DFT results

We ran GW (G₀W₀@r2SCAN) on SrGe(BO3)2 (R-3) and found that its calculated least direct gap is 8.09 eV, its quasiparticle weight at valence top is 0.80, its quasiparticle weight at conduction bottom is 0.85, its calculated band gap with spin-orbit coupling is 7.77 eV and its calculated least direct gap with spin-orbit coupling is 8.08 eV.
We ran HSE06 hybrid DFT on NH6VP2O6 (Cmc21, orthorhombic) and found that its calculated least direct gap is 3.29 eV.
We ran r2SCAN+U on CoAcCsO4 (P21/m, monoclinic) and found that its volume is 20 Å³ per atom.
We ran r2SCAN+rVV10 on Y2P (R-3m) and found that its field gradient Vzz (Y) is -1.12 ×10²¹ V/m², its field gradient's asymmetry (Y) is 0.00, its field gradient Vzz (P) is 1.96 ×10²¹ V/m² and its field gradient's asymmetry (P) is 0.00.
We ran r2SCAN shifted to the HSE06 gap on Ag2S (Cmcm, orthorhombic) and found that its calculated onset above band gap is 0.18 eV, its onset of direct absorption at 10 per μm is 2.81 eV, its direct absorption at 589 nm is 0.00 per μm and its efficiency of an ideal solar cell 0.5 μm thick by direct absorption is 14.2 %.
We ran r2SCAN meta-GGA on V2Te2O9 (Fdd2, orthorhombic) and found that its electrons per atom (filled shells, O 2p) is 4.8 and its band centre from the valence band top (filled shells, O 2p) is -2.47 eV.
When PdCa2 (P-62m, hexagonal) is calculated with r2SCAN meta-GGA, the formation energy is -0.5 eV per atom.
We ran r2SCAN meta-GGA on ZnLa3Ge3 (Imm2, orthorhombic) and found that its bulk modulus is 68 GPa.
When Sr2Pd6SnP (R-3m) is calculated with r2SCAN meta-GGA, the field gradient Vzz (P) is 2.99 ×10²¹ V/m² and the field gradient's asymmetry (P) is 0.00.
When InIr8La3 (R3m, rhombohedral) is calculated with r2SCAN meta-GGA, the mean Bader basin volume (La) is 18.4 Å³, the mean Bader basin volume (Ir) is 18.9 Å³ and the mean Bader basin volume (In) is 17.0 Å³.
When K2Dy2PaS6 (C2/m) is calculated with r2SCAN+rVV10, the nearest neighbours (Pa–S) is 2.73 Å, the nearest neighbours (Dy–S) is 2.74 Å and the nearest neighbours (K–S) is 3.19 Å.
We ran r2SCAN meta-GGA on SnAlZr2 (P21/m, monoclinic) and found that its elastic constant (C11) is 216 GPa, its elastic constant (C12) is 56.5 GPa, its elastic constant (C13) is 81.6 GPa, its elastic constant (C22) is 190 GPa, its elastic constant (C23) is 84.3 GPa and its elastic constant (C33) is 144 GPa.